DFT results

crystal; space group; functional; directionally averaged hole effective mass (harmonic mean) [m_0]; Voigt–Reuss–Hill shear modulus [GPa]; Young's modulus (Voigt–Reuss–Hill average) [GPa]; c11 [GPa]; c12 [GPa]
AuCd2AlSe4; I-42m; N12; 0.156; 16.78; 45.75; 71.43; 48.28